DFT results

## diamond cubic Si [Fd-3m], As on Si's site next to Ga on Si's site
HSE06 results
remark: shallow levels aren't counted
only thermodynamically stable charge state: 0 e